Computed values

Within LDA, the (10-10) surface of PbSe (P63/mmc) (7.3 Å film) is found to have an E_vac − E_VBM of 5.06 eV. The (11-20) surface of Cd2Hg3S2Te3 (R3m) (4.4 Å film) was studied in HSE, where its EA equals 3.49 eV. Within r2SCAN+D3(BJ), Se substituting for S in Ca2SCl2 (R-3m) (1 in 7) is found to have an energy of substitution of 0.43 eV. The neutral Ni vacancy (V_Ni) (site 3 of 3) in tetragonal Ni-Zn compound Ni3Zn (No. 139) (32-atom simulation cell, Ni-rich chemical potentials) was studied in BEEF-vdW (remark: doubtful: it includes the strain energy of another functional's geometry), where its formation energy E_f equals 1.08 eV. orthorhombic Bi2Cu2HfO4S2 (No. 69) was studied in r²SCAN, where its ρ equals 8.917 g/cm^3, its average distance from each atom to its closest neighbor equals 2.297 Å and its average bond length from S to its 4 closest atoms equals 2.386 Å. Within r²SCAN, the (110) surface of half-Heusler HfPtPb (F-43m) (4.5 Å film) is found to have an EA of 3.80 eV. A neutral Ge vacancy (site 1 of 7) in Sn3Si5CGe7 (Cm) (48-atom cell) was studied in rSCAN, where its N(E) within ~0.4 eV of EF equals 0.143 states/eV per atom. orthorhombic Ce-Cu-Pt-In compound Ce4CuPt3In2 (No. 38) was studied in r²SCAN, where its ΔE_mix vs. P4/mbm Ce2Pt2In and P4/mbm Ce2Cu2In equals -13.04 meV atom⁻¹. Within HSE, a neutral Se vacancy (site 3 of 3) in Pb3Se2Te (P2/m) (24-atom cell) is found to have a calculated maximum bandgap in the neighbourhood of the Fermi energy of 0.549 eV and a calculated electronic gap between occupied and empty levels of 0.000 eV. monoclinic F9H3La4 (No. 8) was studied in LDA (remark: doubtful), where its direction-averaged hole mass mh (harmonic mean) equals 4.561 m_0. Within HSE, the (11-20) surface of MnFe2Ni (P3m1) (3.7 Å film) is found to have a calculated band gap Eg of 0.00 eV. The (100) face of orthorhombic calcium dioxide (CaO2) (No. 33) (film 14.0 angstroms in thickness) was studied in HSE, where its average distance from each atom to its closest neighbor equals 1.757 Å, its film thickness (nucleus to nucleus) equals 12.32 Å and its closest atom–atom distance equals 1.452 Å.